DFT results

At the MS2 level, a (0001)-oriented film of germanium nitride (~8 Å thick, outermost N replaced by P) shows an electron affinity of 4.64 eV.

At the HISS level, the (11-20) surface of MgCd2HgTe4 (space group R3m) (11.5 Å film) shows an ionization potential of 5.94 eV.

At the HSE06 level, a (11-20)-oriented rhombohedral LaTlSSe surface (space group #160) (4.3 Å thin film) shows a mean distance to the nearest neighbour of 2.811 Å, a distance between the film's outermost nuclei of 2.081 Å and a shortest distance between two atoms of 2.687 Å.

At the r²SCAN level, the (110) surface of Ag3Cu7 (space group P4mm) (5.8 Å film) (remark: doubtful) shows a density of states within about 0.2 eV of the Fermi level of 0.268 states/eV per atom.

According to rSCAN, tetragonal ordered LiAl$_{0.75}$Ga$_{0.25}$Se$_2$ (space group #119) (remark: doubtful: it includes the strain energy of another functional's geometry) has an energy of mixing from LiGaSe2 and LiAlSe2 in the P-4m2 structure of 0.360 meV/atom.

At the BEEF-vdW level, rhombohedral Ag$_3$Cu$_3$Al (space group #160) shows a density of states within about 0.4 eV of the Fermi level of 0.275 states/eV per atom.

According to r2SCAN+rVV10, a $\mathrm{Ga_{Ni}}$ (q = 0) center in triclinic Ca$_3$Ni$_2$Ga$_3$ (space group #2) (periodic cell with 32 atoms) has a density of states within about 0.4 eV of the Fermi level of 0.490 states/eV per atom.

According to MACE-MPA-0+D3(BJ) (machine-learned potential), triclinic Re2SSeTe2 (space group P-1) has a formation energy of -0.33 eV/atom.

At the PBEsol level, melilite-type Sr$_2$CuSi$_2$O$_7$ shows an elastic constant C44 of 29.95 GPa, a largest spin moment on one atom of 0.622 μB, a Poisson's ratio (Hill average) of 0.318, a longitudinal speed of sound in a polycrystal of 5.931 km/s, a transverse speed of sound in a polycrystal of 3.065 km/s and an elastic Debye temperature of 426.2 K.

According to r²SCAN, a neutral Bi-on-Ni antisite (site 3 of 3) in Y4Ni3Bi8 (space group P-4m2) (30-atom cell, from the pure elements) (remark: doubtful) has a formation energy of 2.25 eV.

According to r²SCAN, the (11-20) surface of Ba4IrCuZn2 (space group P-6m2) (8.9 Å film) has a work function of 2.49 eV.

At the WC level, Mn2Sn3O8 (space group C2/m) (remark: doubtful: it includes the strain energy of another functional's geometry) shows a formation energy of -1.49 eV/atom.

According to r2SCAN+rVV10+SOC, a $\mathrm{Ta_{Nb}}$ (q = 0) center in tetragonal Ta$_2$NbSb (space group #131) (relative to the pure elements, supercell of 32 atoms) has a formation energy of 0.25 eV.

According to HSE06, Ge substituting for Al (next to 8 Al and 4 V) in TaVAl6 (space group P4/mmm) (8.33% Ge) has a density of states within about 0.4 eV of the Fermi level of 0.203 states/eV per atom.

At the r²SCAN level, a $\mathrm{Sb_{Si}}$ center (4-fold site) in γ-silicon nitride (doped with 16.7% antimony) shows a lattice constant a of 8.023 Å, a mean distance from the doped site to its 4 nearest neighbours of 2.004 Å and a change in volume per atom of 11.76 %.

According to SCAN+rVV10, a (0 1 0)-oriented monoclinic MgY$_2$Te$_4$ surface (space group #12) (8.5 Å thin film) has an electron affinity of 3.80 eV.

According to vdW-DF3-opt1, a $\mathrm{V_{Au}}$ (q = 0) center in trigonal SrAuSi (space group #156) (relative to the pure elements, supercell of 54 atoms) (remark: doubtful: it includes the strain energy of another functional's geometry) has a formation energy of 2.33 eV.

At the r²SCAN level, a (1 0 0)-oriented tetragonal SrScPd$_2$Al surface (space group #119) (6.4 Å thin film) shows a work function of 3.51 eV.

According to PBEsol, Sc substituting for V in WVS4 (space group P-3m1) (1 in 6) (remark: doubtful: it includes the strain energy of another functional's geometry) has a substitution energy of -0.11 eV.

At the MACE-MPA-0 (machine-learned potential) level, a (11-20)-oriented hexagonal ScAuIn surface (space group #187) (7.0 Å thin film) shows a surface energy of 1.03 J/m2.

According to HISS, a (1 1 0)-oriented cubic TiNiSb surface (space group #216) (12.5 Å thin film) has a work function of 4.57 eV.

According to HSE06, monoclinic Sc$_2$GeO$_5$ (space group #15) has a calculated band gap of 6.20 eV.

According to rMS-RPBEl, a (0 1 0)-oriented orthorhombic ordered Si$_{0.5}$Ge$_{0.5}$ surface (space group #58) (d$_{slab}$ = 11.8 Å, hydrogen termination) has an electron affinity of 3.22 eV.

According to r²SCAN, a $\mathrm{Cd_{Zn}}$ (q = 0) center (site 1 of 2) in orthorhombic CdZn$_2$Te$_3$ (space group #20) (periodic cell with 24 atoms) has a mean outward shift of the defect site's first shell of neighbours of 0.139 Å and a largest shift of a host atom of 0.156 Å.

At the PET-OMat-S (machine-learned potential) level, a $\mathrm{Cl_{Te}}$ center in trigonal Zr$_6$RuTe$_2$ (space group #157) (1/6 substitution) shows a substitution energy of 1.03 eV.

At the r²SCAN level, a (1 1 0)-oriented tetragonal Hf$_3$Zr$_2$C$_2$N$_3$ surface (space group #107) (6.8 Å thin film) shows a surface energy of 1.69 J/m2.

According to AM05, a $\mathrm{Ni_{Si}}$ center (site 2 of 2) in tetragonal YSi$_3$ (space group #139) (1/24 substitution) has a density of states within about 0.4 eV of the Fermi level of 0.362 states/eV per atom.

At the LDA level, a $\mathrm{Cd_{Fe}}$ center in linzhiite (iron disilicide) (1/8 substitution) shows a density of states within about 0.4 eV of the Fermi level of 0.514 states/eV per atom, a net spin moment of the cell of 0.000 μB, a largest spin moment on one atom of 0.000 μB and a spin polarisation near the Fermi level of 10.51 %.

According to r²SCAN, monoclinic V$_5$Al$_3$ (space group #12) has a lattice constant a of 5.200 Å, a lattice constant b of 5.200 Å and a lattice constant c of 8.629 Å.

According to r2SCAN+SOC, the (100) surface of ZrNb2N (space group P4/nmm) (9.8 Å film) has a density of states within about 0.2 eV of the Fermi level of 0.788 states/eV per atom.

At the r²SCAN level, Ir substituting for Co in CaCoNiGe2 (space group I-4m2) (1 in 5) shows a density of states within about 0.4 eV of the Fermi level of 0.455 states/eV per atom, a spin polarisation near the Fermi level of 8.57 %, a net spin moment of the cell of 4.994 μB and a largest spin moment on one atom of 1.135 μB.

According to r²SCAN, a $\mathrm{Na_{Cu}}$ center in orthorhombic MgCu$_2$O$_3$ (space group #59) (doped with 25% sodium) has a lattice constant a of 3.975 Å, a lattice constant b of 9.609 Å, a lattice constant c of 3.161 Å, a mean distance from the doped site to its 4 nearest neighbours of 2.252 Å and a change in volume per atom of 0.991 %.